DFT results

interface-adjacent H interstitial in the Si3N4/GaN(1-100) heterostructure, 3.4 Å inside a-Si3N4 from interface 2, coordinated by 1 N (q = +1) or 1 Si (q = -1) by HSE06 (remark: one site in one model; a metastable level; the H stays a proton, with its electrons on the stack's own atoms; this method missed its lab check; includes rebonding) -> vertical level above valence band of GaN (charge -1 to 0) 1.11 eV, relaxation energy after the vertical transition (charge -1 to 0) 1.65 eV, mass-weighted displacement ΔQ between the charge states (0/-1) 2.3 amu^½ Å
Ga-site vacancy close to the SiO2/GaN(1-100) interface, 6.3 Å inside the GaN layer from interface no. 1, 4-fold N coordination by HSE06 (remark: one site in one model; this method missed its lab check) -> vertical level above valence band of GaN (charge -1 to -2) 2.45 eV, relaxation energy after the vertical transition (charge -1 to -2) 0.60 eV, vertical level above valence band of GaN (charge -2 to -1) 1.36 eV, relaxation energy after the vertical transition (charge -2 to -1) 0.49 eV, mass-weighted displacement ΔQ between the charge states (-1/-2) 1.8 amu^½ Å
near-interface V_Al in a pseudomorphic Al0.5Ga0.5N/GaN(0001) heterostructure, 1.0 Å from interface 2 into the Al0.5Ga0.5N facing the N-polar (000-1) face of GaN, bonded to 4 N by HSE06 (remark: one site in one model; this method missed its lab check) -> vertical level above valence band of GaN (charge -1 to -2) 2.33 eV, relaxation energy after the vertical transition (charge -1 to -2) 0.60 eV, vertical level above valence band of GaN (charge -2 to -1) 1.21 eV, relaxation energy after the vertical transition (charge -2 to -1) 0.52 eV, mass-weighted displacement ΔQ between the charge states (-1/-2) 1.6 amu^½ Å
N-vacancy defect near the interface between Al2SiO5 and GaN(0001), GaN (000-1) N-face against Al2SiO5, interface 2, 0.8 Å into GaN, site bonded to 3 Ga + 1 Si by HSE06 (remark: one site in one model; one charge is only metastable; includes a wider rearrangement of the stack; this method missed its lab check; includes rebonding) -> vertical level above valence band of GaN (charge -1 to 0) 1.88 eV, relaxation energy after the vertical transition (charge -1 to 0) 1.45 eV, mass-weighted displacement ΔQ between the charge states (0/-1) 17.8 amu^½ Å